DFT results

## interstitial-type O defect near the boundary of non-crystalline La2O3 on non-crystalline SiO2, 2.7 Å from interface 1 inside amorphous La2O3, coordinated by 2 La + 1 O in the 0 charge state and by 3 La + 1 Si in the -2 state
HISS results
remark: one site in one model; a metastable level in HSE06; the same calculation in HSE06 missed its lab check
0/-1 trap level above the valence band edge of amorphous La2O3: 2.30 eV